Calculated properties

Compound & Space group & System & Functional & Remark & Maximum zone-center phonon frequency (no LO-TO splitting) [cm-1] \\
\hline
La$_{2}$Rh$_{4}$NiPdB$_{2}$ & I4/mmm & +1.5% uniaxial strain along [001] & r2SCAN & without LO-TO splitting & 589 \\
ordered SnSi$_{1.5}$Ge$_{0.5}$C$_{2}$ & R3m & at 4.5 GPa & PBEsol & without LO-TO splitting & 843 \\